Simulation summary

- CuSe₂(010) [Pnnm] contact on InI(010) [Cmcm]: r2SCAN+rVV10 with HSE06 band edges (remark: this method failed a lab check: a barrier's change between two metals on one substrate) electron injection barrier 1.26 eV, hole injection barrier 0.16 eV
- V₃Ta electrode on a-ZrO₂: r2SCAN with HSE06 band edges (remark: a learned potential made the glass; doubtful) hole injection barrier 3.966 eV